Computed values

At the DFT-r2SCAN level, Au₄Pd₅Sm (space group P4/m) shows a crystal density of 14.28 g/cm³, an energy relative to competing phases of 9 meV/atom and a density of states at the Fermi energy of 0.26 per eV per atom.
At the rev-vdW-DF2 level, AsGe₂Te₂ (space group R3m) shows a crystal density of 6.00 g/cm³ and an energy relative to competing phases of 30 meV/atom.
Experiment gives Na2O2 (P-62m) a density of 2.61 g/cm³. According to DFT-r2SCAN, sodium peroxide (Na₂O₂) (space group P6̄2m) has a crystal density of 2.67 g/cm³, an energy relative to competing phases of -72 meV/atom and a cohesive energy per atom of 3.16 eV per atom.
At the DFT-r2SCAN level, calcium iridate (CaIrO₃) (space group Pnma) shows a crystal density of 8.15 g/cm³, an energy relative to competing phases of 39 meV/atom, a cohesive energy per atom of 5.41 eV per atom and a density of states at the Fermi energy of 0.32 per eV per atom.
At the DFT-r2SCAN level, Ag₃Cu₃P₂S₈ (space group P1) shows a crystal density of 4.50 g/cm³, an energy relative to competing phases of 6 meV/atom and a cohesive energy per atom of 3.48 eV per atom.
According to DFT-r2SCAN, B₃LiP₆Sr₄ (space group Im3̄m) has a crystal density of 2.74 g/cm³, an energy relative to competing phases of 175 meV/atom and a cohesive energy per atom of 4.17 eV per atom.
According to DFT-r2SCAN, Li2Nb3N4 (space group R-3m) has a crystal density of 6.47 g/cm³, an energy relative to competing phases of 149 meV/atom, a cohesive energy per atom of 5.68 eV per atom and a density of states at the Fermi energy of 0.36 per eV per atom.
At the r2SCAN+rVV10 level, NF3 (space group I-43m) shows a crystal density of 2.08 g/cm³, an energy relative to competing phases of 14 meV/atom and a cohesive energy per atom of 2.42 eV per atom.
According to DFT-r2SCAN, AuGeP (space group R3m) has a crystal density of 7.63 g/cm³, an energy relative to competing phases of 52 meV/atom and a cohesive energy per atom of 3.69 eV per atom.
According to r2SCAN+rVV10, AcKS₂ (space group P4/mmm) has a crystal density of 5.16 g/cm³, an energy relative to competing phases of 206 meV/atom and a cohesive energy per atom of 4.71 eV per atom.
At the r2SCAN+rVV10 level, ZnSi2S (space group R3m) shows a crystal density of 3.22 g/cm³, an energy relative to competing phases of 118 meV/atom and a cohesive energy per atom of 3.97 eV per atom.
At the DFT-r2SCAN level, Co₂MnScSi₂ (space group P2₁/m) shows a crystal density of 5.73 g/cm³, an energy relative to competing phases of 34 meV/atom, a cohesive energy per atom of 4.94 eV per atom and a density of states at the Fermi energy of 0.17 per eV per atom.